Simulation summary

1. (0001) surface of β-Si3N4 covered by 6.0 NH2 and 6.0 NH per nm², reaction N-Zr(NMe2)3* + NH3 → N-Zr(NH2)(NMe2)2* + HNMe2 (co-reactant's ligand exchange; following N-H* + Zr(NMe2)4 → N-Zr(NMe2)3* + HNMe2; the grafted Zr is bonded to one NH and one NH2 of the surface), 1.50 nm² cell: transition-state theory on ωB97M-V//r2SCAN+rVV10 (remark: r2SCAN+rVV10 missed its lab check on barriers) decadic logarithm of the rate per available site in 1/s, from the gas phase over the barrier, at 1 Torr and 100 °C -4.7, decadic logarithm of the rate per available site in 1/s, from the gas phase over the barrier, at 1 Torr and 200 °C -3.4, decadic logarithm of the rate per available site in 1/s, from the gas phase over the barrier, at 1 Torr and 300 °C -2.6, decadic logarithm of the rate per available site in 1/s, from the gas phase over the barrier, at 1 Torr and 400 °C -2.0, base-10 logarithm of the rate constant (s⁻¹) at 100 °C, with the adsorbed state as the initial state -1.7, base-10 logarithm of the rate constant (s⁻¹) at 200 °C, with the adsorbed state as the initial state 1.2
2. Ge(100)-(2×1):H with one H per dimer atom, etch step (*Ge)2(*GeH)Ge(OH) + H2O(g) → (*Ge)(*GeH)Ge(OH)2 + *GeH (H2O breaking the Ge-Ge back bond), 1.28 nm² cell: transition-state theory on HSE06-D3(BJ)//r2SCAN+rVV10 with a ωB97M-V cluster correction (remark: r2SCAN+rVV10 missed its lab check on barriers) log base 10 of the number of barrier crossings per second per open site from the gas at 25 °C and 1 Torr -20.3, log base 10 of the number of barrier crossings per second per open site from the gas at 250 °C and 1 Torr -11.0, log base 10 of the number of barrier crossings per second per open site from the gas at 600 °C and 1 Torr -5.8, log10 of the forward rate constant (s⁻¹) at 25 °C, starting from the adsorbed reactant -17.7, log10 of the forward rate constant (s⁻¹) at 250 °C, starting from the adsorbed reactant -5.4, log10 of the forward rate constant (s⁻¹) at 600 °C, starting from the adsorbed reactant 1.1
3. α-cristobalite SiO2(101) surface with 4.9 single silanols/nm², etch step (*CH2)SiF3 + HCl(g) → *CH3 + SiClF3(g) (HCl breaking the last Si-C back bond), 1.63 nm² cell: transition-state theory on rev-vdW-DF2//r2SCAN+rVV10 (remark: r2SCAN+rVV10 missed its lab check on barriers) log base 10 of the number of barrier crossings per second per open site from the gas at 25 °C and 1 Torr -25.4, log base 10 of the number of barrier crossings per second per open site from the gas at 250 °C and 1 Torr -13.6, log base 10 of the number of barrier crossings per second per open site from the gas at 600 °C and 1 Torr -7.3, log10 of the forward rate constant (s⁻¹) at 25 °C, starting from the adsorbed reactant -22.4, log10 of the forward rate constant (s⁻¹) at 250 °C, starting from the adsorbed reactant -7.8, log10 of the forward rate constant (s⁻¹) at 600 °C, starting from the adsorbed reactant -0.1
4. monoclinic-phase WO3(001) with no adsorbates, reaction WF6 → WF5* + F* (dissociative adsorption), 1.08 nm² cell: transition-state theory on HSE06-D3(BJ)//r2SCAN+rVV10 (remark: r2SCAN+rVV10 missed its lab check on barriers) decadic logarithm of the rate per available site in 1/s, from the gas phase over the barrier, at 1 Torr and 100 °C -1.9, decadic logarithm of the rate per available site in 1/s, from the gas phase over the barrier, at 1 Torr and 200 °C -1.5, decadic logarithm of the rate per available site in 1/s, from the gas phase over the barrier, at 1 Torr and 300 °C -1.2, decadic logarithm of the rate per available site in 1/s, from the gas phase over the barrier, at 1 Torr and 400 °C -1.0, base-10 logarithm of the rate constant (s⁻¹) at 100 °C, with the adsorbed state as the initial state 0.9, base-10 logarithm of the rate constant (s⁻¹) at 200 °C, with the adsorbed state as the initial state 3.0